Calculated properties

Co2PdPt (P4/mmm) by DFT (r2SCAN) -> largest atomic magnetic moment 2.23 μ_B, net magnetization 1.09 T, magnitude of the spin polarisation P at the Fermi energy 59 %, min(E_non-FM) − EFM 69 meV per magnetic atom
Ba2Ti6O13 (C2/m) by r²SCAN+U+rVV10 -> largest atomic magnetic moment 0.46 μ_B, net magnetization 0.00 T, min(E_non-FM) − EFM -64 meV per magnetic atom
N8Ta3Ti2W2 (P-6m2) by DFT (r2SCAN) -> largest atomic magnetic moment 0.66 μ_B, net magnetization 0.00 T, magnitude of the spin polarisation P at the Fermi energy 0.00 %, min(E_non-FM) − EFM -26.4 meV per magnetic atom
Ba2La3S4Zn (I4/mmm) by DFT (r2SCAN) (remark: the magnetic order is undecided) -> largest atomic magnetic moment 0.19 μ_B, net magnetization 0.04 T, magnitude of the spin polarisation P at the Fermi energy 37 %, min(E_non-FM) − EFM 2 meV per magnetic atom